Crystal & System & Theory & Result \\
\hline
polar orthorhombic (Pca21) ZrO$_2$ with Ba on 3.12% of the cation sites and compensating vacancies on 1.56% of the O sites & (001) film, biaxial strain ε = -1%, one quasi-random cation arrangement in a Zr$_{31}$BaO$_{63}$ cell & r2SCAN+rVV10 & average QTAIM atomic charge of Ba 1.53 e; average QTAIM atomic charge of Zr 2.68 e; average QTAIM atomic charge of O -1.34 e \\
polar orthorhombic (Pca21) Hf$_{0.5}$Zr$_{0.5}$O$_2$ with Ba on 3.12% of the cation sites and compensating vacancies on 1.56% of the O sites & (001) film, biaxial strain ε = +2%, one quasi-random cation arrangement in a Zr$_{16}$Hf$_{15}$BaO$_{63}$ cell & r2SCAN+rVV10 & average QTAIM atomic charge of Ba 1.54 e; average QTAIM atomic charge of Hf 2.73 e; average QTAIM atomic charge of Zr 2.69 e; average QTAIM atomic charge of O -1.36 e \\
polar orthorhombic (Pca21) HfO$_2$ with Ba on 3.12% of the cation sites and compensating vacancies on 1.56% of the O sites & film constrained in plane to the (001) net of the polar phase, biaxially strained by 0%, own lowest-energy orientation, alloy modeled by one Hf$_{31}$BaO$_{63}$ SQS & r2SCAN+rVV10 & average QTAIM atomic charge of Ba 1.52 e; average QTAIM atomic charge of Hf 2.73 e; average QTAIM atomic charge of O -1.36 e \\